Computed values

Formula	Functional	Result
chemisorbed oxygen on Hf/Zr(0001) capped with one monolayer of Zr (-1.3% strain)	HSE06 (VASP)	O adatom adsorption energy (1/4 ML) -6.10 eV; adsorbate-induced work function change at 1/4 ML -0.25 eV
O/Ir(1 ML)/Pd/Cu(111) (ε = +4.2%)	r2SCAN (VASP, free layers: 2, k points: 12, layers: 4)	O adatom adsorption energy (1/4 ML) -2.15 eV; adsorbate-induced work function change at 1/4 ML 0.25 eV
oxygen adlayer on Ir(111) with the second metal layer replaced by Os	r2SCAN (VASP, free layers: 2, k points: 12, layers: 4, spin orbit: True)	O adatom adsorption energy (1/4 ML) -1.53 eV; out-of-plane O vibration frequency at 1/4 monolayer 511 cm⁻¹
chemisorbed oxygen on Zn/Al(111) capped with one monolayer of Al (-2% strain)	the mean of r2SCAN and BEEF-vdW	O adatom adsorption energy (1/4 ML) -4.51 eV; adsorbate-induced work function change at 1/4 ML 0.03 eV; energy cost of switching the first and second atomic layers with O on the surface 1.1 eV/atom
atomic oxygen on the Al monolayer supported on Mo(110)	BEEF-vdW (VASP, free layers: 3, k points: 12, layers: 6)	O adatom adsorption energy (1/4 ML) -4.22 eV; out-of-plane O vibration frequency at 1/4 monolayer 423 cm⁻¹
oxygen on Pt(111) at +4% strain	the mean of r2SCAN and BEEF-vdW	O adatom adsorption energy (1/4 ML) -1.42 eV; adsorbate-induced work function change at 1/4 ML 0.16 eV; energy cost of switching the first and second atomic layers with O on the surface 0.00 eV/atom
oxygen adsorbed on a single atomic layer of technetium over iridium on rhenium (0001)	the mean of r2SCAN and BEEF-vdW	O adatom adsorption energy (1/4 ML) -3.88 eV; adsorbate-induced work function change at 1/4 ML -0.03 eV; energy cost of switching the first and second atomic layers with O on the surface 0.74 eV/atom
oxygen on a monolayer of Ni on Ni on Co(0001) at +1.5% strain	the mean of r2SCAN and BEEF-vdW	O adatom adsorption energy (1/4 ML) -2.52 eV; adsorbate-induced work function change at 1/4 ML 0.74 eV; energy cost of switching the first and second atomic layers with O on the surface 0.00 eV/atom
oxygen adsorbed on a single atomic layer of iridium over platinum on ruthenium (0001)	the mean of r2SCAN and BEEF-vdW	O adatom adsorption energy (1/4 ML) -1.89 eV; energy cost of switching the first and second atomic layers with O on the surface 0.057 eV/atom
O/Rh/Rh/Os(0001)	the mean of r2SCAN and BEEF-vdW	O adatom adsorption energy (1/4 ML) -2.21 eV; differential Ead of O (θ from 1/4 to 1/2 ML) -1.54 eV; adsorption energy of oxygen on increasing the coverage from 1/2 to 1 ML -0.88 eV; energy cost of switching the first and second atomic layers with O on the surface 0.00 eV/atom
oxygen on the (0001) face of rhenium subjected to -2% strain	HSE06 (our DFT code, free layers: 2, k points: 12, layers: 4)	O adatom adsorption energy (1/4 ML) -3.58 eV; differential Ead of O (θ from 1/4 to 1/2 ML) -3.42 eV; adsorbate-induced work function change at 1/4 ML 0.01 eV
oxygen adlayer on Rh(111) with the second metal layer replaced by Ru	r2SCAN (VASP, four layers)	O adatom adsorption energy (1/4 ML) -1.97 eV; differential Ead of O (θ from 1/4 to 1/2 ML) -1.27 eV
oxygen on the (111) face of copper subjected to +0.5% strain	HSE06 (VASP, free layers: 2, layers: 4)	O adatom adsorption energy (1/4 ML) -1.45 eV; differential Ead of O (θ from 1/4 to 1/2 ML) 0.26 eV; adsorbate-induced work function change at 1/4 ML 1.12 eV
oxygen on the (111) face of silver subjected to +2% strain	BEEF-vdW (VASP, free layers: 2, k points: 12, layers: 4)	O adatom adsorption energy (1/4 ML) -0.34 eV; out-of-plane O vibration frequency at 1/4 monolayer 324 cm⁻¹
oxygen adsorbed on a single atomic layer of platinum over silver on palladium (111)	the mean of r2SCAN and BEEF-vdW	O adatom adsorption energy (1/4 ML) -1.02 eV; differential Ead of O (θ from 1/4 to 1/2 ML) -0.12 eV; adsorption energy of oxygen on increasing the coverage from 1/2 to 1 ML 1.10 eV; adsorbate-induced work function change at 1/4 ML -0.17 eV; out-of-plane O vibration frequency at 1/4 monolayer 459 cm⁻¹; energy cost of switching the first and second atomic layers with O on the surface 0.41 eV/atom
atomic oxygen on the Y(0001) surface	the mean of r2SCAN and BEEF-vdW	O adatom adsorption energy (1/4 ML) -6.35 eV; differential Ead of O (θ from 1/4 to 1/2 ML) -6.36 eV; adsorption energy of oxygen on increasing the coverage from 1/2 to 1 ML -6.43 eV; out-of-plane O vibration frequency at 1/4 monolayer 203 cm⁻¹; energy cost of switching the first and second atomic layers with O on the surface 0.00 eV/atom